Computed values

With PET-OMat-S (machine-learned potential), we obtain for rhombohedral ClLi$_{4}$P (R-3m, rhombohedral) (under biaxial strain of -4.5% in the (0001) plane, other dimensions fixed) a strain energy of 20.70 meV/atom and a mean in-plane normal stress in the tension-positive convention of -4.415 GPa. With optB88-vdW, we obtain for wurtzite CdSe (P6$_{3}$mc, hexagonal) (uniaxial strain ∥ [0001]: -3%) a strain energy of 4.312 meV/atom and a uniaxial tensile stress (negative in compression) of -1.498 GPa.